Calculated properties

## SiO2(101) (α-cristobalite, single SiOH: 4.9 nm⁻²), C atom (in C3H7Cl2Si; bonded to 2 H and 2 C) of the adsorbed product of the step O-H* + Si(nPr)Cl3 → O-Si(nPr)Cl2* + HCl, adsorption density 0.61 nm⁻²
r2SCAN on r2SCAN+rVV10 geometries results
remark: the product may have lower forms
ground-state Bader charge of C: 0.05 e
net Bader charge of the core-ionized carbon atom, core-hole charge included: -1.05 e
number of electrons gained by the adsorbate on core-hole formation from Bader analysis, which overestimates the charge transfer: 0.06